Crystal & Space group & System & Theory & Remark & Result \\
\hline
CrHg5O6 & C2/c & neutral Hg vacancy (site 2 of 3), 24-atom cell, from the pure elements & WC & - & formation energy E_f 1.40 eV \\
Sn2Si5C4Ge3 & P1 & neutral C vacancy defect (site 4 of 4), periodic cell with 28 atoms & LDA & - & density of states N(E) averaged over approximately EF ± 0.4 eV 0.216 states/eV per atom \\
Ca2Bi2Se5 & P-3m1 & Mg substituting for Bi, 1 in 8 & rVV10 & - & energy of substitution -0.70 eV \\
NaCoNi2O6 & C2/m & - & SevenNet-l3i5 (machine-learned potential) & - & lowest zone-center optical phonon frequency (negative if imaginary) 107.6 1/cm \\
Y2IrNiAl & Imm2 & - & SevenNet-l3i5 (machine-learned potential) & - & bulk modulus K 100 GPa \\
Cd4HgSe5 & I-4m2 & (100) surface, 4.3 Å film & r2SCAN & - & ionization potential (IP) 5.85 eV \\
Pb2Sn4S3Se3 & P2/m & - & PET-OMat-S (machine-learned potential) & without LO-TO splitting & highest-frequency Γ mode without LO–TO splitting 194 1/cm \\
Mg2Zn4S5Se & Cm & neutral Zn-on-Mg antisite (site 2 of 2), relative to the pure elements, supercell of 36 atoms & r²SCAN+D3(BJ) & - & formation energy E_f 1.38 eV \\
YPt2In & P21/m & (100) facet, 10.5 Å thick & r²SCAN+SOC & - & calculated bandgap energy 0.00 eV \\
AgZn2GaO4 & I-42m & Co dopant on an Ag site, site fraction 1/4 & DSH & doubtful: the moment doesn't fit the electron count, so bands are partly filled on this k-mesh & calculated largest energy gap near the Fermi level 1.605 eV; calculated energy of the lowest unoccupied state relative to the highest occupied state 0.000 eV; total magnetization of the cell 2.75 Bohr magnetons; largest atomic spin magnetic moment 2.797 Bohr magnetons \\
NaHCN2 & Pbcm & Ga dopant on a C site, site fraction 1/8 & LAK & - & total magnetization of the cell 1 Bohr magnetons; largest atomic spin magnetic moment 0.576 Bohr magnetons \\
La3Ni7Cu2 & C2/m & (100) facet, 4.1 Å thick & PBEsol & doubtful: the average over energy may be far from the value at the Fermi level itself, and can even change the other way & density of states N(E) averaged over approximately EF ± 0.2 eV 0.896 states/eV per atom \\
Hf2PdCu2 & P4/mbm & - & SevenNet-l3i5 (machine-learned potential) & doubtful: it relaxed to a cell whose proportions differ from the given one's by over 8%; without LO-TO splitting & highest-frequency Γ mode without LO–TO splitting 285 1/cm \\
Au3In2Bi2 & C2/m & (001) surface, 5.7 Å film & PBEsol & - & calculated bandgap energy 0.00 eV \\
Mg5Ni & P-62m & neutral Mg-on-Ni antisite, periodic cell with 36 atoms & LDA & - & density of states N(E) averaged over approximately EF ± 0.4 eV 0.402 states/eV per atom \\
Zr4Sn2CN & P-3m1 & neutral Sn-on-Zr antisite (next to 3 C), periodic cell with 32 atoms & HSE06 & - & density of states N(E) averaged over approximately EF ± 0.4 eV 0.346 states/eV per atom \\